First-principles data

formula & space group & functional & E$_{f}$ [eV per atom] \\
\hline
GaZnIrTi & F$\bar{4}$3m & r2SCAN & -0.6 \\
Sc5In & Amm2 & r2SCAN & -0.2 \\
Y$_{3}$CaSr$_{4}$Te$_{8}$ & R$\bar{3}$m & r²SCAN+rVV10 & -1.8 \\
CaPdAgIn & F-43m & r2SCAN & -0.5 \\